## Li2HoYTe4 (P3m1)
r2SCAN+rVV10 results
remark: 4f levels left out
computed band gap: 1.63 eV

## monoclinic Ba2BiTaO6
DFT-r2SCAN results
volume: 15.8 Å³/atom

## Pm2Zr2O7 pyrochlore(110) surface
DFT-r2SCAN results
surface energy: 1.41 J/m2

## Cs7LiPt4Br8Cl16 (P-4m2)
HSEsol results
computed band gap: 2.76 eV

## NbMo2Te5I(010) surface (Pmmn, no. 59)
DFT-r2SCAN results
surface energy: 0.05 J/m2

## Ba4Sc2Hf2O11 (P4/mmm, no. 123)
DFT-HSE06 results
volume: 15.1 Å³/atom

## Sr7PbS8 (Fm-3m, no. 225)
the study of doping limits (r2SCAN+rVV10, against HSE06's band edges) results
p-type doping limit above the valence-band top: -0.39 eV
n-type doping limit below the conduction-band bottom: 0.81 eV

## KBaPt3AuTl2In2 (Pm)
DFT-PBEsol results
density: 10.79 g/cm³
energy above competing phases: 78 meV/atom
states at Fermi level: 0.47 per eV per atom

## CeZr6Sn16TcO48 (C2/m)
DFT-r2SCAN results
remark: the magnetic order is undecided
net moment: 0.04 μB/atom

## Mg10Ni3O16 (C2/m, no. 12)
r2SCAN+U results
density: 3.94 g/cm³
energy above competing phases: 12 meV/atom

## CaBe5 (P6/mmm, no. 191)
DFT-PBEsol results
net moment: 0.00 μB/atom

## Bi4Rh6O19 (P1)
DFT-r2SCAN results
net moment: 0.00 μB/atom

## Ca3AlP3 (P63/m, no. 176)
DFT-r2SCAN results
density: 2.20 g/cm³
energy above competing phases: 92 meV/atom
cohesive energy: 4.05 eV/atom

## Ce2Hf5N9 (C2/m, no. 12), neutral N vacancy defect
DFT-r2SCAN results
change of the net moment by a vacancy: 1.22 μB

## Ca6Ga2As2Se5 (R3m, no. 160)
r2SCAN+rVV10 results
computed band gap: 0.81 eV

## Hf3NiAu2Al2Sn (Imm2)
DFT-PBEsol results
density: 10.96 g/cm³
energy above competing phases: 73 meV/atom

## Cu3PSe4(110) surface (I-42m, no. 121)
DFT-r2SCAN results
remark: may be polar
surface energy: 0.35 J/m2

## (CO2)(SO2F2) (P-421m), (101) surface
r2SCAN+rVV10 results
surface energy: 0.11 J/m2

## Ca2CuAlO3S (P4/nmm, no. 129)
an optimally tuned hybrid with spin-orbit coupling results
computed band gap: 3.82 eV

## TiVO4(OH) (P21/c, no. 14), (100)-oriented surface
r2SCAN+U+rVV10 results
ionization energy: 8.06 eV

## CaLu2Te4 (R-3m, no. 166)
G₀W₀@r2SCAN (with r2SCAN's spin-orbit coupling added) results
computed least direct gap by G0W0 with spin-orbit coupling: 2.80 eV
computed excess of the least direct gap over the band gap by G0W0 with spin-orbit coupling: 0.82 eV

## Sc4Ti2C4NBr (P-3m1, no. 164)
DFT-r2SCAN results
net moment: 0.00 μB/atom

## Nd5Er9Pt6 (Cm, no. 8)
DFT-r2SCAN results
density: 10.47 g/cm³
energy above competing phases: 38 meV/atom
states at Fermi level: 1.08 per eV per atom

## PtZn3(102) surface (Pmmn, no. 59)
DFT-r2SCAN results
surface energy: 1.08 J/m2